We ran r2SCAN+rVV10 on Bi2NbO5 [P2, #3] and found that its crystal density is 8.08 g/cc, its decomposition energy ΔEd (compound minus competing phases) is 46 meV/atom, its cohesive energy (E_coh) is 5.27 eV atom⁻¹ and its total DOS at the Fermi energy is 0.02 per eV per atom.
We ran r2SCAN+rVV10 on SnGeO4 [P21/c] and found that its magnetic moment per atom is 0.0 μB/atom.
We ran DFT (r2SCAN) on the (123) surface of Sc6Hf2H15 [Imm2] and found that its E_surf is 1.4 J m⁻².
We ran r2SCAN+rVV10 on HgAsO3 [P-31m, #162] and found that its magnetic moment per atom is 0.0 μB/atom.